When a-Si33Ge32Te35 is calculated with r²SCAN+rVV10 (remark: a learned potential made the glass; this method failed its lab check; its conductivities tend to be low), the diffuson thermal conductivity (Allen-Feldman) at 300 K is 0.177 W/mK and the thermal diffusivity coefficient at 300 K is 0.130 mm²/s.
When amorphous Si67Al33 oxynitride with 65% N is calculated with r²SCAN+rVV10 (remark: a learned potential made the glass; this method failed its lab check; its conductivities tend to be low), the diffuson thermal conductivity (Allen-Feldman) at 300 K is 1.35 W/mK and the thermal diffusivity coefficient at 300 K is 0.624 mm²/s.
We ran r²SCAN+rVV10 on amorphous Hf92Ge8 oxide (remark: a learned potential made the glass; this method failed its lab check; its conductivities tend to be low) and found that its diffuson thermal conductivity (Allen-Feldman) at 300 K is 0.828 W/mK and its thermal diffusivity coefficient at 300 K is 0.327 mm²/s.
We ran r²SCAN+rVV10 on a-Si0.75Al0.25O0.732N0.762 (remark: a learned potential made the glass; this method failed its lab check; its conductivities tend to be low) and found that its diffuson thermal conductivity (Allen-Feldman) at 300 K is 1.22 W/mK and its thermal diffusivity coefficient at 300 K is 0.593 mm²/s.